DFT results

| Formula | Space group | Method | Mean surface energy of the equilibrium shape, from slabs that a learned potential relaxed and DFT didn't [J/m²] | Share of the equilibrium shape on its main form of face, from slabs that a learned potential relaxed and DFT didn't [%] | Flatness of the equilibrium shape, from slabs that a learned potential relaxed and DFT didn't | Elongation of the equilibrium shape, from slabs that a learned potential relaxed and DFT didn't | Sphericity of the equilibrium shape, from slabs that a learned potential relaxed and DFT didn't |
|---|---|---|---|---|---|---|---|
| TlBiGe₂O₆ | P1̄ | a learned potential, on slabs that it relaxed and DFT didn't | 0.42 | 24 | 1.49 | 1.63 | 0.83 |
| Ta₂W₃Mo₂As₂ | I4/mmm | a learned potential, on slabs that it relaxed and DFT didn't | 1.23 | 68 | 4.08 | 1 | 0.66 |